Calculated properties

Formula & Space group & Case & Method & Remark & Result & experiment \\
\hline
IrIn2 & Fddd & -2.25% uniaxial strain along [100], other dimensions held & DFT-HSE06 & - & N(E) within ~0.4 eV of EF 0.388 states/eV per atom; strain energy per atom 6.711 meV atom⁻¹; uniaxial stress (tension positive) -4.883 GPa & - \\
Ta5AgIn4 & P4/mmm, no. 123 & at 4 GPa & DFT-PBEsol & - & volume per atom 18 Å3/atom & - \\
Ti2MoPt & P4/mmm & - & DFT-HSE06 & - & N(E) within ~0.2 eV of EF 0.547 states/eV per atom; Fermi velocity averaged over the Fermi surface 4.207 10⁵ m/s & - \\
Si4CSn3 & R3m & at 1 GPa & MS1 & - & computed band-gap energy 0.0 eV & - \\
GaAl5P5As & P3m1, no. 156 & - & GFN1-xTB (tight binding) & - & Voigt–Reuss–Hill shear modulus 36.16 GPa; Young's modulus (Voigt–Reuss–Hill average) 91.98 GPa; C11 122.6 GPa; C12 43.71 GPa; C13 35.51 GPa; C33 130.4 GPa & - \\
Sr3Lu2O5Te & P4/mmm, no. 123 & - & DFT-r2SCAN & - & incompressibility 81 GPa & - \\
ScO2 & C2/m, no. 12 & -2.4% biaxial strain in the (001) plane & BLYP & - & electron effective mass 1.45 m₀ & - \\
MgRh2S4 & Fd-3m, no. 227 & - & DFT-PBEsol & - & ΔEf -0.8 eV atom⁻¹ & - \\
Rh3Pd5 & I-4m2, no. 119 & - & DFT-PBEsol & - & N(E) within ~0.2 eV of EF 1.930 states/eV per atom & - \\
Co2Pt5Ni3 & C2/m, no. 12 & +0.8% biaxial strain in the (001) plane & r2SCAN-L & - & net magnetization 0.8 μB per atom & - \\
Pt3AgCu4 & P2/m, no. 10 & - & PET-OMat-S (machine-learned potential) & - & incompressibility 168 GPa & - \\
LuLiSn2 & P4/nmm, no. 129 & - & DFT-r2SCAN & - & volume per atom 23 Å3/atom & - \\
Zn4N2Se & Cmcm, no. 63 & - & DFT-PBEsol & - & volume per atom 13 Å3/atom & - \\
SrPbW2Se8 & I-4 & - & DFT-r2SCAN & - & volume per atom 30 Å3/atom & - \\
La3Ni2C6 & I4/mmm & - & DFT-PBEsol & without LO-TO splitting & highest optical phonon frequency at Γ 655 cm-1 & - \\
Cd4AtI7 & Cm, no. 8 & - & DFT-HSE06 & doubtful & directionally averaged hole effective mass (harmonic mean) 0.786 m₀ & - \\
La2CoAg & R-3m, no. 166 & - & PET-OMat-S (machine-learned potential) & - & volume per atom 27 Å3/atom & - \\
PbCd2ZnSe4 & Pm, no. 6 & - & DFT-r2SCAN & - & electron effective mass 0.18 m₀ & - \\
Cd2AlNS2 & Cmc2_1, no. 36 & - & DFT-HSE06 & - & computed smallest direct gap 2.681 eV; directionally averaged hole effective mass (harmonic mean) 0.713 m₀ & - \\
TaMoCo & P3m1, no. 156 & - & mBEEF & doubtful: it includes the strain energy of another functional's geometry & ΔEf 0.3 eV atom⁻¹ & - \\
Mo6Al7 & R-3m, no. 166 & - & DFT-r2SCAN & - & N(E) within ~0.4 eV of EF 0.533 states/eV per atom & - \\
HfTe5 & Cmcm, no. 63 & on the lattice of CrTe5 & r2SCAN+rVV10 & - & mean nearest-neighbor separation 2.862 Å; mean distance between the hafnium site and the 8 closest atoms 2.931 Å & - \\
GeH3BCl5PSn & P21/m & at 1 GPa & HSE06+D3(BJ) & - & computed smallest direct gap 2.968 eV & - \\
ZrS2I2 & P-1, no. 2 & +1.5% biaxial strain in the (001) plane, other dimensions held & r2SCAN+D3(BJ) & - & strain energy per atom 2.702 meV atom⁻¹; half-trace of the in-plane stress tensor (compression negative) 0.968 GPa & - \\
C4H12Si & Pnma, no. 62 & at 2 GPa & SevenNet-l3i5+D3(BJ) (machine-learned potential) & - & volume per atom 8 Å3/atom & - \\
Pb5S2Se2Te & C2/m, no. 12 & - & DFT-HSE06 & - & volume per atom 29 Å3/atom & - \\
SrRhNiBiSb & P4/nmm, no. 129 & - & DFT-PBEsol & - & volume per atom 22 Å3/atom & - \\
Ti2NbMo5 & P4/mmm, no. 123 & - & DFT-r2SCAN & - & ΔEf -0.1 eV atom⁻¹ & - \\
stannite-type Cu2HgGeS4 & - & +2% uniaxial strain along [100] & DFT-HSE06 & - & lattice parameter c 10.52 Å; density ρ 5.414 g/cm³; mean nearest-neighbor separation 2.306 Å; min. Cu–1NN distance 2.331 Å; maximum first-shell bond length around copper 2.334 Å; average strain perpendicular to the loading direction -0.779 % & unstrained Cu2HgGeS4 (stannite, I-42m): a = 5.49, c = 10.55 Å (300 K); unstrained Cu2HgGeS4 (tetragonal, low-temperature modification, I-42m): density = 5.5339 g/cm³ (X-ray density) \\
Ni2Cu4Al & R3m & - & DFT-PBEsol & - & a 2.561 Å; lattice parameter c 42.35 Å; density ρ 8.256 g/cm³; mean nearest-neighbor separation 2.482 Å; min. Al–1NN distance 2.432 Å; maximum first-shell bond length around aluminum 2.567 Å & - \\
C14H4S12 & P-1, no. 2 & +2.4% biaxial strain in the (010) plane & r2SCAN+D3(BJ)-ATM & - & directionally averaged hole effective mass (harmonic mean) 1.903 m₀; strain energy per atom 2.050 meV atom⁻¹; half-trace of the in-plane stress tensor (compression negative) 0.643 GPa & - \\
Te3Se4 & C2/m, no. 12 & at 4.5 GPa & DFT (LDA) & doubtful: it relaxed to a cell whose proportions differ from the given one's by over 8% & volume per atom 25 Å3/atom & - \\